| Crystal | Space group | System | Theory | Result |
|---|---|---|---|---|
| Cu2Co2PtNi | P4/mmm | - | LDA | average DOS within approximately ±0.2 eV of the Fermi level 1.214 states/eV per atom; degree of spin polarisation around E_F -66.81 %; maximum local spin moment 1.664 μ_B |
| Ta3Nb4 | I4/mmm | -0.8% biaxial strain in the (001) plane | AM05 | average DOS within approximately ±0.2 eV of the Fermi level 1.490 states/eV per atom |
| TiPdAs | P-62m | - | LDA | average DOS within approximately ±0.2 eV of the Fermi level 0.991 states/eV per atom; degree of spin polarisation around E_F 3.86 %; maximum local spin moment 0.127 μ_B |
| La2Ge2Se | R-3m, rhombohedral | +1.5% shear, axes [0001] and [11-20] | LDA | average DOS within approximately ±0.2 eV of the Fermi level 0.384 states/eV per atom |
| Zr4AlC2Sb | P-6m2, hexagonal | - | mBEEF | average DOS within approximately ±0.2 eV of the Fermi level 0.356 states/eV per atom |
| Y2NiMg | P4/mmm | - | LDA (VWN)+SOC | average DOS within approximately ±0.2 eV of the Fermi level 0.728 states/eV per atom |
| InAlSe2Te | Cm, monoclinic | +0.8% (001) biaxial strain | r²SCAN+rVV10 | average DOS within approximately ±0.2 eV of the Fermi level 0.037 states/eV per atom; strain energy per atom 1.270 meV per atom; ⟨σ_∥⟩ (tension positive) 0.967 GPa |
| NbCu2 | I4/mmm, tetragonal | cell parameters taken from NbPt2 | HSE06 | average DOS within approximately ±0.2 eV of the Fermi level 0.602 states/eV per atom; mean carrier speed at the Fermi energy 4.025 10⁵ m/s |
| Cr2Ni | Fmmm, orthorhombic | - | HSE06 | average DOS within approximately ±0.2 eV of the Fermi level 0.575 states/eV per atom; mean carrier speed at the Fermi energy 4.687 10⁵ m/s |
| ordered SnSi1.5Ge0.5C2 | I-4m2, tetragonal | - | LDA | average DOS within approximately ±0.2 eV of the Fermi level 0.132 states/eV per atom |
| TaSi | Pnma, orthorhombic | -0.5% uniaxial deformation along [001] | r²SCAN+SOC | average DOS within approximately ±0.2 eV of the Fermi level 0.472 states/eV per atom; strain energy per atom 0.423 meV per atom; axial stress under uniaxial loading (tensile positive) -1.817 GPa |
| PdAuIn | Imma, orthorhombic | - | OFR2 | average DOS within approximately ±0.2 eV of the Fermi level 0.246 states/eV per atom |
| Ta2SiC | R-3m, rhombohedral | - | LDA | average DOS within approximately ±0.2 eV of the Fermi level 0.631 states/eV per atom; mean carrier speed at the Fermi energy 5.291 10⁵ m/s |
| TiRuNi2 | P4/mmm, tetragonal | - | GGA-PBEsol | average DOS within approximately ±0.2 eV of the Fermi level 1.161 states/eV per atom; mean carrier speed at the Fermi energy 2.427 10⁵ m/s; G_VRH 105.2 GPa; E_VRH 274.4 GPa; C11 312.7 GPa; C12 206.4 GPa |
| VAl2W3 | P4/mmm, tetragonal | - | AM05 | average DOS within approximately ±0.2 eV of the Fermi level 0.715 states/eV per atom |
| Sn2PbSi | I-42d, tetragonal | +2% uniaxial deformation along [110] | r²SCAN+SOC | average DOS within approximately ±0.2 eV of the Fermi level 0.063 states/eV per atom |
| VCuAl2 | P4/mmm, tetragonal | - | WC | average DOS within approximately ±0.2 eV of the Fermi level 0.408 states/eV per atom; mean carrier speed at the Fermi energy 3.767 10⁵ m/s |
| indium | Cmcm, orthorhombic | - | LDA | average DOS within approximately ±0.2 eV of the Fermi level 0.453 states/eV per atom |
| MgHfAuZn | F-43m, cubic | - | LDA | average DOS within approximately ±0.2 eV of the Fermi level 0.357 states/eV per atom; mean carrier speed at the Fermi energy 6.706 10⁵ m/s; G_VRH 54.99 GPa; E_VRH 145.3 GPa; C11 172.6 GPa; C12 117.1 GPa |
| Au3Cu | P63/mmc | - | vdW-DF-cx | average DOS within approximately ±0.2 eV of the Fermi level 0.308 states/eV per atom |
| Ba2NiCd | R3m, rhombohedral | - | r²SCAN+rVV10 | average DOS within approximately ±0.2 eV of the Fermi level 0.830 states/eV per atom; mean carrier speed at the Fermi energy 3.016 10⁵ m/s |
| VPtS3Se | P3m1, trigonal | - | LDA | average DOS within approximately ±0.2 eV of the Fermi level 0.412 states/eV per atom; degree of spin polarisation around E_F 11.04 %; maximum local spin moment 0.839 μ_B |
| Co2NbSi2 | I4/mmm, tetragonal | - | mBEEF | average DOS within approximately ±0.2 eV of the Fermi level 0.419 states/eV per atom |
| WMoNiAl | F-43m | on the lattice of TaMoNiAl | GGA-PBEsol | average DOS within approximately ±0.2 eV of the Fermi level 0.847 states/eV per atom; mean carrier speed at the Fermi energy 3.063 10⁵ m/s; maximum local spin moment 0.000 μ_B |